DFT results

crystal & measured & theory & remark & highest phonon wavenumber at q = 0 (without LO–TO splitting) [cm⁻¹] \\
\hline
strontiofluorite (SrF$_{2}$) & highest zone-centre phonon 383 cm⁻¹ (fluorite, 300 K) & HSE06+D3 & without LO-TO splitting & 293 \\